Within r2SCAN+SOC, the (11-20) surface plane of trigonal strontium lanthanum copper arsenide SrLaCu2As2 in P-3m1 (8.3-Å-thick slab) is found to have a work function of 2.96 eV.